Computed values

TiAgNiAl (F-43m, cubic) (on the lattice of TiRhNiAl) was studied in optB88-vdW, where its total magnetic moment per atom equals 0.00 μB per atom.
Within HSE06 hybrid DFT, MgBeCu2F8 (P-1, triclinic) is found to have a total magnetic moment per atom of 0.17 μB per atom.
Ta6Cr2MoCo3 (Immm, orthorhombic) was studied in DFT (PBEsol), where its total magnetic moment per atom equals 0.25 μB per atom.
CrWCl4F2 (P-1, triclinic) was studied in r2SCAN meta-GGA, where its total magnetic moment per atom equals 0.19 μB per atom.